First-principles data

DFT-LDA gives tetragonal Bi₆CaLa [P4/mmm, no. 123] (remark: doubtful) a mean density of states in a window of roughly ±0.4 eV centred on E_F of 0.583 states/eV per atom.